First-principles data

## Sr4CdS5 (I4/m)
PET-MAD-S 1.6 (machine-learned potential) results
elastic stiffness coefficient c<sub>44</sub>: 26.22 GPa
isotropic Poisson ratio (VRH): 0.254
aggregate compressional wave velocity V<sub>P</sub>: 4.998 km/s
polycrystalline transverse sound velocity: 2.871 km/s
elastic Debye temperature θ<sub>D</sub>: 320.0 K